Simulation summary

Within HSE06, ordered YSc0.5Al0.5N2 (R-3m) (biaxial ε_∥ = +1%, (10-10) plane) (remark: doubtful: it includes the strain energy of another functional's geometry) is found to have a strain energy E_s of 6.168 meV/atom. RbSn2AsBr2 (P-6m2) (+1.5% shear strain between [1-100] and [11-20]) was studied in PET-OMAD-S (machine-learned potential), where its strain energy E_s equals 0.144 meV/atom and its σ_shear equals 0.104 GPa. beta-FeSO4 (+1% strain applied along the [001] axis) was studied in MACE-MPA-0 (machine-learned potential), where its strain energy E_s equals 0.227 meV/atom and its tension-positive uniaxial stress equals 0.581 GPa. RuNbO4 (Cmmm) (shear strain of +0.75% between the [001] and [010] directions) was studied in SevenNet-l3i5 (machine-learned potential), where its strain energy E_s equals 0.103 meV/atom and its σ_shear equals 0.382 GPa. TiMoN2 (Cc) (+1.5% biaxial strain in the (100) plane, other dimensions held) was studied in PET-OMat-S (machine-learned potential), where its strain energy E_s equals 9.769 meV/atom and its average in-plane stress (tensile positive) equals 10.06 GPa. Co3NiSi8 (Pm-3m) (ε = +2.4% along [001], all other strain components zero) was studied in GFN1-xTB (tight binding), where its strain energy E_s equals 3.661 meV/atom and its tension-positive uniaxial stress equals 3.272 GPa. Pt2AgCu5 (Cmmm) (biaxial ε_∥ = -1.5%, (010) plane) was studied in PBE, where its strain energy E_s equals 2.559 meV/atom and its average in-plane stress (tensile positive) equals -2.144 GPa. Hf2CN (P4/mmm) (+1% biaxial strain in the (100) plane) was studied in PET-MAD-S 1.6 (machine-learned potential), where its strain energy E_s equals 3.527 meV/atom and its average in-plane stress (tensile positive) equals 4.650 GPa. Within PBEsol, Cd2PtZn (P4/mmm) (-3.6% biaxial strain in the (001) plane, other dimensions held) (remark: doubtful) is found to have a strain energy E_s of 37.23 meV/atom. alpha-NaOH (-1.5% strain applied along the [100] axis) was studied in PBE, where its strain energy E_s equals 0.577 meV/atom and its tension-positive uniaxial stress equals -1.124 GPa. KBa4Sb3O (I4/mcm) (+1% uniaxial strain along [001]) was studied in PBE, where its strain energy E_s equals 0.437 meV/atom and its tension-positive uniaxial stress equals 0.397 GPa. CsRbO (F-43m) (biaxial ε_∥ = -1%, (001) plane) was studied in r²SCAN, where its strain energy E_s equals 1.444 meV/atom and its average in-plane stress (tensile positive) equals -0.733 GPa. NiAl (R-3m) (+3% biaxial strain in the (0001) plane) was studied in SevenNet-l3i5 (machine-learned potential), where its strain energy E_s equals 15.92 meV/atom and its average in-plane stress (tensile positive) equals 6.096 GPa. K2NaCl3 (P-3m1) (biaxial ε_∥ = +0.75%, (0001) plane) was studied in MACE-MPA-0 (machine-learned potential), where its strain energy E_s equals 0.281 meV/atom and its average in-plane stress (tensile positive) equals 0.206 GPa. Within PBEsol, CuAlTi2O6 (R3) (-2.25% biaxial strain in the (0001) plane, other dimensions held) is found to have a strain energy E_s of 17.54 meV/atom and an average in-plane stress (tensile positive) of -13.49 GPa. high quartz (SiO2) (ε = -4.5% along [1-100], all other strain components zero) was studied in non-SCC DFTB (tight binding), where its strain energy E_s equals 16.81 meV/atom and its tension-positive uniaxial stress equals -9.127 GPa. alpha-LiFeO2-type LiInO2 (biaxial ε_∥ = +1.2%, (100) plane) was studied in PBEsol, where its strain energy E_s equals 1.068 meV/atom and its average in-plane stress (tensile positive) equals 1.577 GPa. Within PET-OMat-S+D3(BJ) (machine-learned potential), ordered GaSe0.875S0.125 (Cm) (shear strain of +1.5% between the [100] and [010] directions) is found to have a strain energy E_s of 0.551 meV/atom and a σ_shear of 0.507 GPa. Within rev-vdW-DF2, ordered SnS0.75Se0.25 (Imm2) (-3% strain applied along the [100] axis) is found to have a strain energy E_s of 4.799 meV/atom and a tension-positive uniaxial stress of -2.004 GPa. Within PET-OMAD-S (machine-learned potential), tetragonal K2SnCl6 (biaxial ε_∥ = +1.2%, (001) plane) is found to have a strain energy E_s of 0.399 meV/atom and an average in-plane stress (tensile positive) of 0.187 GPa. ordered In0.5Al0.5N (P3m1) (+1.5% strain applied along the [1-100] axis) was studied in PET-OMat-S (machine-learned potential), where its strain energy E_s equals 1.964 meV/atom and its tension-positive uniaxial stress equals 3.167 GPa. Within EAM (force field), L10 AuCu (P4/mmm) (+1% biaxial strain in the (001) plane, other dimensions held) is found to have a strain energy E_s of 3.609 meV/atom and an average in-plane stress (tensile positive) of 3.957 GPa. A two-dimensional structure of MoSeTe (uniaxial ε = +3% along the shortest lattice translation) was studied in PBE, where its strain energy E_s equals 7.532 meV/atom and its σ_2D (uniaxial, tensile positive) equals 2.359 N/m. Within rev-vdW-DF2, 2H-CrSe2 (biaxial ε_∥ = -1%, (0001) plane) is found to have a strain energy E_s of 2.526 meV/atom and an average in-plane stress (tensile positive) of -2.119 GPa.